formula	space group	case	theory	result	observed
ordered MoS0.75Te1.25	-	arsenic-on-tellurium substitution (As_Te) (site 2 of 5) in a sheet, 20% As doping	DFT-PBEsol	lattice constant a 3.257 Å; lattice constant b 5.997 Å; height between the outermost atoms 10.77 Å; mean distance from the doped site to its 3 nearest neighbours 2.548 Å; change in area per atom -1.202 %	-
R8 Ge	-	biaxially strained by +2.4% in the (0001) plane	DFT-PBE	lattice constant a 10.26 Å; lattice constant c 5.886 Å	-
tin carbide (SnC)	#186	-	DFT-r2SCAN	lattice constant a 3.569 Å; lattice constant c 11.67 Å	-
alpha-Si3N4	#159	-	DFT-PBEsol	lattice constant a 7.795 Å; lattice constant c 5.651 Å	a = 7.759, c = 5.613 Å (α)
CaMg2	P63/mmc	-	DFT-PBEsol	lattice constant a 6.229 Å; lattice constant c 9.863 Å; density 1.778 g/cm³; mean distance to the nearest neighbour 3.225 Å; shortest distance between two atoms 3.062 Å	a = 6.239, c = 10.146 Å (hexagonal)
ordered HgS0.2Te0.8	#160	-	DFT-PBE	lattice constant a 4.621 Å; lattice constant c 56.52 Å	-
zirconium tungsten sulfide (ZrWS2)	#25	selenium-on-sulfur substitution (Se_S) (next to 4 W and 2 Zr), 25% Se doping	DFT-PBE	lattice constant a 3.342 Å; lattice constant b 3.438 Å; lattice constant c 5.793 Å; mean distance from the doped site to its 6 nearest neighbours 2.606 Å; change in volume per atom 3.623 %	-
ordered Zr0.5Ti0.5O2	#31	aluminum-on-titanium substitution (Al_Ti), 1/4 substitution	DFT-PBE	lattice constant a 3.930 Å; lattice constant b 6.303 Å; lattice constant c 9.210 Å; mean distance from the doped site to its 5 nearest neighbours 1.874 Å; change in volume per atom -1.285 %	-
cubic BaSnO3	#221	niobium-on-tin substitution (Nb_Sn), 1/7 substitution	DFT-PBEsol	lattice constant a 4.154 Å; mean distance from the doped site to its 6 nearest neighbours 1.994 Å; change in volume per atom 1.396 %	-
Sn7Si5	P3m1	-	DFT-PBEsol	lattice constant a 4.248 Å; lattice constant c 21.47 Å	-
ordered W0.25Mo0.75S0.75Se1.25	#156	-	PBE+D3(BJ)	lattice constant a 3.227 Å; lattice constant c 24.99 Å	-
platinum nickel silicide (PtNi3Si4)	#146	-	DFT (LDA)	lattice constant a 6.470 Å; lattice constant c 7.833 Å	-